Bi10Te3 in R-3m, neutral Bi vacancy (site 2 of 5), 52-atom cell; r2SCAN+D3(BJ); average outward breathing displacement of the defect's nearest neighbours: -0.262 Å; maximum displacement of a host atom from its unrelaxed position: 0.448 Å